First-principles data

Calculations on alpha-tin monoxide (No. 129) (started as Cmce) with r²SCAN (remark: doubtful: it includes the strain energy of another functional's geometry) yield a total-energy difference E − E_Cmc21 of -153.0 meV per atom.